Calculated properties

1. cleavage of the Si-O bond in the HSQ model cluster SiH₃-OSiH₃ by aqueous F⁻, 3 further explicit waters, etchant at 1 mol/L, associative path: DLPNO-CCSD(T)/CBS//B3LYP-D4 plus ωB97M-V/SMD solvation (remark: this method missed its lab check; the change with temperature is unreliable; rough, as its top isn't a saddle) log₁₀(k_TST/s⁻¹) per bond (80 °C, [etchant] = 1 M) 1.1
2. YAl3N4 (space group Cm), B on Y's site, an ordered alloy, with the pure elements as reservoirs: HSE06 (remark: a hybrid suits this metal reservoir poorly; not checked against measurements) defect formation energy at mid-gap 0.92 eV, preferred defect charge q with the electron chemical potential at mid-gap 0.00 e, E_form at the VBM (q = +2) -1.28 eV, E_form at the VBM (q = 0) 0.92 eV
3. pristine Ru(0001), TaCl5 adsorbed on a full inhibitor layer of aniline (bound by aniline → C6H6N* + ½ H2; 1.9 per nm²), 1.57 nm² cell: r2SCAN+rVV10 (remark: not checked against measurements; the inhibitors move aside, over an unknown barrier) adsorption energy for molecular (undissociated) adsorption, negative if favourable -2.68 eV
4. amorphous In-Ga-Zn oxide (In:Ga:Zn = 1:1:4), Zn atom (neighbours O at 1.93, 1.94 and 1.97 Å; H at 1.70 and 1.83 Å; nearest metal Zn at 2.65 Å; 1.7 Å from the defect) at an O vacancy holding two H (charge +1; as two H on metals; the missing O was bonded to 1 In and 3 Zn; nearest metals Zn at 1.8 Å, Zn at 1.9 Å, Zn at 2.1 Å, In at 2.6 Å and Ga at 3.2 Å): r2SCAN (remark: a learned potential made the glass; this form is never the stable one in HSE06) s-like net spin within the atom's PAW radius -0.011 electrons, p-orbital spin population in the atom's PAW sphere -0.009 electrons, d contribution to the atomic spin moment inside the PAW sphere 0.077 electrons
5. gas-phase protolysis Rh(CH2CHCHCH2)Cp + N2H4 → Rh(CH2CHCHCH2)(NH2NH) + CpH: ωB97M-V//ωB97X-D3(BJ) Eckart κ(T) for the highest transition state at T = 100 °C 1.1, Eckart κ(T) for the highest transition state at T = 200 °C 1.1, Eckart κ(T) for the highest transition state at T = 300 °C 1, Eckart κ(T) for the highest transition state at T = 400 °C 0.99
6. cubic NiSi₂ (space group #225), freestanding 0.81-nm-diameter nanowire oriented along the [110] direction, 15 atoms per repeat, as Ni5Si10: RPBE on rescaled r2SCAN geometries (remark: run without spin, though it may be magnetic) DOS at E_F 0.688 states/(eV atom)
7. HfO₂, oxygen recoil atom, monoclinic baddeleyite structure, axes a < b < c, β = 99°, bonded to 3 Hf, 192-atom cell at 0 K, kicked about 3° off the line of one of its bonds, towards that neighbour, 3° from pointing at a bonded neighbour, 68° from the c axis, on a line that passes 0.1 Å from the Hf atom 2.0 Å ahead, one trajectory after a recoil of 35.7 eV: HSE06 on r2SCAN geometries (remark: not checked against measurements; the pseudopotentials are a few % off in the closest collision) max. PE over trajectory frames (perfect lattice taken as zero) 32.94 eV
8. γ-MoNi₃, (110) top surface, current in that plane and perpendicular to [001], single crystal with fully diffuse surfaces, with the a axis shorter than b: r2SCAN + a Boltzmann size-effect model (remark: not checked against measurements; its bulk resistivity comes from a calculation that missed its lab check) electrical resistivity at T = 295 K for a square cross-section interconnect line with 5 nm width 40.7 μΩ-cm, electrical resistivity at T = 295 K for a square cross-section interconnect line with 10 nm width 32.7 μΩ-cm, electrical resistivity at T = 295 K for a square cross-section interconnect line with 20 nm width 28.4 μΩ-cm
9. amorphous SiO2 with 4.1 OH per nm², reaction O-H* + PCl3 → O-PCl2* + HCl, 1.45 nm² cell, gas at 10 Pa: transition-state theory on r2SCAN+rVV10 (remark: not checked against measurements; one patch of a glass that a learned potential made; the slab has a lower form) E_a,des of the gaseous product at 250 °C (Arrhenius) 0.31 eV, log10 of the pre-exponential factor for product desorption in s⁻¹ at 250 °C 15.2, common logarithm of k_des in s⁻¹ for the volatile product at 250 °C 12.2
10. antipolar ZrO₂ (orthorhombic, Pbca, No. 61) with cation-site occupancies of 6.25% Gd and 3.12% Ge and a compensating O-site vacancy fraction of 1.56%, stress-free, one quasi-random Zr29Gd2GeO63 cell: HSE06 on r2SCAN+rVV10 geometries (remark: not checked against measurements) total energy relative to the ferroelectric orthorhombic phase (Pca21) 2.0 meV per formula unit
11. the gas-phase dissociative electron attachment e⁻ + AsH2(OSiMe3) → AsH2⁻ + OSiMe3: B2GP-PLYP-D3(BJ)//ωB97X-D3(BJ) (remark: not checked against measurements) thermochemical onset at 0 K 2.37 eV
12. dissociation of adsorbed CH₂ into adsorbed CH and H on the N/Ti-terminated TiN(100) surface: harmonic transition-state theory on rev-vdW-DF2 (remark: this method missed its lab check on barriers) log10 k_fwd (s⁻¹) at 200 °C 2.9, log10 k_fwd (s⁻¹) at 300 °C 4.6, log10 k_fwd (s⁻¹) at 400 °C 5.8, log₁₀(k_−1/s⁻¹), reverse step, per site with θ = 1 for each reacting adsorbate, T = 300 °C 10.2